First-principles data

| formula | case | method | remark | result |
|---|---|---|---|---|
| Mo(NH₃)Cl₂* → Mo(NH₃)Cl* + Cl* on the Mo/N-terminated β-Mo₂N(001) surface | - | rev-vdW-DF2 | this method puts whole depositions too far uphill | ΔrE for separately adsorbed species 0.38 eV |
| clean Ru(0001) surface | reaction [C6H6N]* + Ru(PhEt)(Et-chd) → [C6H6N]Ru(PhEt)* + Et-chd (Ru(PhEt)(Et-chd) = (1-ethyl-1,4-cyclohexadiene)(ethylbenzene)ruthenium) at a full inhibitor layer of aniline (bound by aniline → C6H6N* + ½ H2; 1.9 per nm²), less one molecule per cell,, 1.57 nm² cell | rev-vdW-DF2//r2SCAN+rVV10 | not checked against measurements | energy of the separated products relative to the separated reactants -1.32 eV |
| cleavage of the Al–N(CH₃)₂ bond in adsorbed Al(N(CH₃)₂)F₂, yielding AlF₂* + N(CH₃)₂*, on Al/Co-terminated CoAl(110) | - | optB88-vdW//rev-vdW-DF2 | this method puts whole depositions too far uphill | ΔrE for separately adsorbed species 0.36 eV |
| IrO(acac)* → IrO* + acac* on Ir(211) | acac: acetylacetonate | r2SCAN+rVV10//rev-vdW-DF2 | this method puts whole depositions too far uphill | ΔrE for separately adsorbed species -0.64 eV |
| SiCl₃OC(CH₃)(CHC(CH₃)(O))(ads) → acac(ads) + SiCl₃(ads) on CoSi(100) (Co/Si-terminated) | acac: acetylacetonate | optB88-vdW//rev-vdW-DF2 | not checked against measurements; a lower, chelated state may have been missed | ΔrE for separately adsorbed species -0.54 eV |
| reaction Al(CH₃)₃* + ScBr₃* → Al(CH₃)₃Br* + ScBr₂* on the Al/Sc-terminated Al₃Sc(111) surface | - | r2SCAN+rVV10//rev-vdW-DF2 | this method puts whole depositions too far uphill; an adsorbate has partly split | ΔrE for separately adsorbed species 1.13 eV |
| amorphous Al₂O₃ with 7.2 OH/nm² | reaction O-H* + SnCl4 → O-SnCl3* + HCl, 1.11 nm² cell | r2SCAN+rVV10 | not checked against measurements; one patch of a glass that a learned potential made; other bonds change too; the slab has a lower form | energy of the separated products relative to the separated reactants -0.41 eV |
| chlorine-covered silicon (001) 2×1 surface | reaction SiH2(g) + Cl* → SiH2Cl* (insertion in a surface bond) at a surface Si atom, 2.36 nm² cell | r2SCAN+rVV10 | not checked against measurements; a structure isn't fully relaxed | energy of the product relative to the separated reactants -2.90 eV |